Calculated properties

Formula; System; Method; Remark; Core-level Ti 2p3/2 binding energy (from the Fermi level, calibrated to one measured line) [eV]
TiN(100) (clean surface); "surface Ti atom (bonded to 5 N, and to C of the adsorbate; 0.1 Å above the adsorbate-free surface's top heavy atom) beside intact adsorbed butanal, areal coverage of 0.86 per square nanometer"; RPBE ΔSCF on r2SCAN+rVV10 geometries; "its lab check passed, but had no case like this; its calibration, in a metal, may not carry over"; 454.93